{"formula": "wurtzite gallium mononitride", "sg": "No. 186", "case": "vacancy–aluminum defect pair (V_Ga–Al_Ga), charge -2, spin 1/2, about C1 symmetry, nucleus: Ga with 4 N at 1.94 to 1.96 Å, 4.74 Å from the atom with the most spin", "xc": "HSE06", "remark": "the isotropic part lacks core polarization", "⁶⁹Ga principal hyperfine coupling constant (smallest in magnitude) [MHz]": 5.24, "intermediate-magnitude principal value of the ⁶⁹Ga hyperfine tensor [MHz]": 5.35, "largest-magnitude principal value of the ⁶⁹Ga hyperfine tensor [MHz]": 10.8}